Calculated properties

Calculations on CuMg2AlSe4 [I-42m] with a fit to the RPA's screening (on r²SCAN's bands) yield an inverse screening radius of 1.18 Å⁻¹.
With Meep, on r²SCAN, we obtain for CoAl2Si2 [C2/m] an image contrast of the mask's dense lines of 91.0 % and a two-pitch best-focus delta of the mask of 12.2 nm.